Calculated properties

- AgNaO<sub>4</sub> (P2/m, no. 10): GGA-PBEsol mean bond length between the Ag site and its 6 nearest neighbours 2.239 Å